Simulation summary

(CH3)3CNH2(ads) → CH3C(CH2)(CH3)NH2(ads) + H(ads) on Mo(110) at an I precoverage of 5.3 nm⁻² (1.12 nm² cell) was studied in harmonic transition-state theory on r2SCAN+rVV10//rev-vdW-DF2 (remark: the same calculation in rev-vdW-DF2 missed its lab check on clean surfaces' barriers; any barrier to entering the layer is left out; may be too fast, as any rise to the separated fragments isn't counted), where its base-10 logarithm of the reaction probability per incident gas molecule at 300 °C, if not blocked by the layer equals -5.4.

HCOOH* → HCOO* + H* on Ru(0001) with 1.3 2,3-dimethylbutadiene molecules per nm² preadsorbed (1.59 nm² cell, dmbd: 2,3-dimethylbutadiene) was studied in harmonic transition-state theory on r2SCAN+rVV10//rev-vdW-DF2 (remark: the same calculation in rev-vdW-DF2 missed its lab check on clean surfaces' barriers; any barrier to entering the layer is left out), where its base-10 logarithm of the reaction probability per incident gas molecule at 300 °C, if not blocked by the layer equals 0.0.

Within harmonic transition-state theory on RPBE//rev-vdW-DF2, the reaction Rh(C2H4)2(acac)* → Rh(C2H4)2* + acac* on Rh(111) precovered with 7.6 CO per nm² (1.57 nm² cell, acac: acetylacetonate) (remark: the barrier may be far too high, as the path may not begin at the reactant's lowest pose; DFT didn't follow the whole path; may be too fast, as any rise to the separated fragments isn't counted) is found to have a base-10 logarithm of the reaction probability per incident gas molecule at 300 °C, if not blocked by the layer of -38.3.

(CH3)3CNH2* → CH3C(CH2)(CH3)NH2* + H* on EtCp-precovered Ir(111) (1.9 EtCp/nm²) (1.61 nm² cell) was studied in harmonic transition-state theory on RPBE//rev-vdW-DF2 (remark: any barrier to entering the layer is left out; may be too fast, as any rise to the separated fragments isn't counted), where its base-10 logarithm of the reaction probability per incident gas molecule at 300 °C, if not blocked by the layer equals -16.7.